Calculations on a N interstitial defect (N_i) in m-zirconium dioxide (total spin moment of 1 μB in the +4 charge state and 0 μB in the +3 charge state, with a metastable structure in the +3 charge state) with DFT (r2SCAN) (remark: one charge is never the lowest (negative U); such energies were too low in their lab check) yield a classical (Franck-Condon) emission energy for radiative electron capture at charge +4 of 2.38 eV.

With LAK on r²SCAN geometries, we obtain for an In atom (bonded to 5 O; 3.52 Å from the defect) at an O vacancy (charge 0; the missing O was bonded to 2 In and 2 Zn; nearest metals Zn at 1.5 Å, In at 1.9 Å, In at 2.0 Å, Zn at 2.9 Å and Zn at 3.5 Å) in amorphous multicomponent oxide with In, Ga and Zn cations in a mole ratio of 5:1:3 (remark: such values missed their lab check, which had only other elements; a learned potential made the glass; the structure isn't a minimum in HSE06; the sign means little, as η is near 1) a ¹¹⁵In quadrupolar coupling constant C_Q of -146 MHz.

Calculations on an ordered monolayer of the carboxylic acid C12H24O2 (R-COOH → RCOO* + ½ H2, R = undecyl) on bare (111)-oriented aluminum surface (molecular coverage 4.15 nm⁻², 2 per periodic cell) with r²SCAN+rVV10 on rev-vdW-DF2 geometries (remark: not checked against measurements) yield a bare-surface work function Φ0 of 4.15 eV.

Calculations on Si on the Hf site adjacent to an O vacancy (Si_Hf–V_O) in monoclinic hafnia (P21/c, no. 14) (O site, CN = 3 (Hf), d_avg = 2.08 Å, M = 0 μB (q = 0), 1 μB (q = -1)) with HISS (remark: one vibration describes it poorly; the host also self-traps holes; such values missed their lab check) yield a free-to-bound emission linewidth at 0 K (hole capture in charge state -1) of 0.39 eV.